Mg-Pd compound MgPd5 in No. 65, external pressure of 4.5 GPa | DFT (r2SCAN) | volume: 14.7 Å³ per atom
Mg4Zn4S7Se in No. 156 | MN15 | computed smallest direct gap: 4.539 eV
Sn5GeSi3C in No. 8, external pressure of 1.5 GPa | hybrid DFT (HSE06) | density of states within about 0.2 eV of the Fermi level: 0.028 states/eV per atom
Ca4AsS2Cl in No. 139 | hybrid DFT (HSE06) | computed band gap: 2.24 eV
β-HfMo2O8 in No. 15, +1.5% uniaxial strain parallel to [100] | hybrid DFT (HSE06) | computed smallest direct gap: 4.555 eV | energy relative to the unstrained cell: 0.846 meV/atom | uniaxial stress, positive in tension: 1.423 GPa
ordered Mg0.4Cd0.6S in No. 44, (100) in-plane biaxial strain of +2% | HISS | computed smallest direct gap: 3.039 eV
Nb2PtPd in I4/mmm | DFT (r2SCAN) | density: 12.55 g/cm³ | mean distance to the nearest neighbour: 2.805 Å | lattice constant a: 3.966 Å | lattice constant c: 8.198 Å | mean distance from the Pd site to its 12 nearest neighbours: 2.836 Å
copper indium selenide (CuInSe2) in No. 160 | DFT (LDA) | density of states within about 0.2 eV of the Fermi level: 0.122 states/eV per atom
InGaAl4N3P3 in Cm, -3% uniaxial strain along [100] | DFT (r2SCAN) | volume: 15.6 Å³ per atom
ZrNi4Au in F-43m | DFT (r2SCAN) | computed band gap: 0.00 eV
W3MoSe8 in P-6m2, -1.2% biaxial strain in the (0001) plane | hybrid DFT (HSE06) | computed smallest direct gap: 1.786 eV
Ba-Au-In compound BaAu2In2 in No. 139 | DFT-PBEsol (remark: without LO-TO splitting) | top optical phonon: 139 cm⁻¹
Sc2SbTe in R3m | DFT-PBEsol | Drude plasma energy (along c): 2.022 eV | resistivity times mean free path, ρλ (mean over directions): 19.80 10⁻¹⁶ Ω m² | resistivity times mean free path, ρλ (in the basal plane): 15.86 10⁻¹⁶ Ω m² | resistivity times mean free path, ρλ (along c): 39.30 10⁻¹⁶ Ω m² | energy relative to the R-3m structure: 40.70 meV/atom | Poisson's ratio (Hill average): 0.270
GaAl3As3Sb in No. 8, under biaxial strain of -1.5% in the (100) plane, other dimensions fixed | WC | computed smallest direct gap: 0.992 eV
Zr-Rh compound Zr3Rh in No. 223 | SevenNet-0 (machine-learned potential) | longitudinal speed of sound in a polycrystal: 4.108 km/s | transverse speed of sound in a polycrystal: 1.130 km/s | elastic Debye temperature: 141.6 K [experimental value: Zr3Rh (amorphous): Debye temperature = 191 K (calorimetric, low-temperature specific heat)]
Ba-Y compound Ba3Y in No. 123 | DFT (r2SCAN) | density: 3.820 g/cm³ | mean distance to the nearest neighbour: 4.034 Å | lattice constant a: 4.547 Å | lattice constant c: 10.53 Å | mean distance from the Y site to its 8 nearest neighbours: 3.898 Å
D019 WCo3 | optB88-vdW | density of states within about 0.2 eV of the Fermi level: 0.735 states/eV per atom | spin polarisation near the Fermi level: -8.87 % | largest spin moment on one atom: 0.353 μB
Rb2CaBr2I2 in No. 139 | SevenNet-0 (machine-learned potential) | energy of formation: -1.86 eV per atom
TiCu2 in P6/mmm | DFT-PBEsol | density of states within about 0.2 eV of the Fermi level: 0.719 states/eV per atom | mean Fermi velocity: 3.992 10⁵ m/s | shear modulus (Hill average): 64.50 GPa | Young's modulus (Hill average): 169.6 GPa | elastic constant C11: 276.5 GPa | elastic constant C12: 119.6 GPa
Y2CSe in No. 194 | PET-OMAD-S (machine-learned potential) | elastic constant C44: 73.93 GPa | Poisson's ratio (Hill average): 0.222 | longitudinal speed of sound in a polycrystal: 5.806 km/s | transverse speed of sound in a polycrystal: 3.471 km/s | elastic Debye temperature: 423.9 K
Cs2MoOF5 in No. 107, (001) in-plane biaxial strain of -2.4% | DFT-PBEsol (remark: without LO-TO splitting) | top optical phonon: 933 cm⁻¹
BaHgAsH in P4/nmm | PET-MAD-S 1.6 (machine-learned potential) | shear modulus (Hill average): 16.33 GPa | Young's modulus (Hill average): 42.04 GPa | elastic constant C11: 72.32 GPa | elastic constant C12: 22.41 GPa | elastic constant C13: 28.06 GPa | elastic constant C33: 29.07 GPa
Sc-Cu-Ag compound Sc2CuAg in No. 123 | DFT (r2SCAN) | density: 5.891 g/cm³ | mean distance to the nearest neighbour: 2.850 Å | lattice constant a: 3.293 Å | lattice constant c: 6.791 Å | mean distance from the Cu site to its 8 nearest neighbours: 2.816 Å
Ag2Cu2TiS4 in I-42m | hybrid DFT (HSE06) | computed smallest direct gap: 2.817 eV
W3Mo5 in P-4m2 | EAM (force field) | lowest optical phonon at the zone centre (negative if imaginary): 127.4 cm⁻¹
Ni-Fe-Sn compound Ni9FeSn2 in No. 71 | DFT-PBEsol | energy of mixing from Ni3Sn and Ni3Fe in the I4/mmm structure: 25.50 meV/atom | Poisson's ratio (Hill average): 0.336 | longitudinal speed of sound in a polycrystal: 5.518 km/s | transverse speed of sound in a polycrystal: 2.742 km/s | elastic Debye temperature: 401.9 K
Sc-Ir-Ag compound ScIrAg6 in No. 225 | DFT (r2SCAN) | electron-phonon coupling constant λ: 0.303 | electrons' mean free path at 300 K: 5.091 nm
CsKH2Br4 in I422 | AFQMC | cohesive energy: 2.647 eV/atom
Sr2P2O7 in C2/m, +3.38% shear strain between [001] and [010] | DFT-PBEsol | computed band gap: 4.95 eV
YScCTe in No. 187 | MS1 | computed band gap: 0.00 eV
titanium molybdenum zirconium nitride (Ti2MoZr6N3) in No. 12, -3% [010] uniaxial strain, lateral dimensions fixed | DFT-PBEsol | lowest optical phonon at the zone centre (negative if imaginary): 80.11 cm⁻¹
lanthanum gold zinc boride (LaAu2Zn2B) in No. 123 | MACE-MPA-0 (machine-learned potential) | energy of formation: -0.20 eV per atom